DFT results

At the r²SCAN+rVV10 shifted to the HSE06 gap level, TlZrPS$_{5}$ (P$\bar{1}$) shows a calculated absorption edge offset above E$_{g}$ of 0.37 eV, an E$_{onset}$ (direct absorption, α = 10/μm) of 3.06 eV, a direct absorption coefficient at 589 nm of 0.00 per μm and a limiting efficiency of a 0.5-micrometre-thick solar cell based on the direct absorption spectrum of 6.8 %.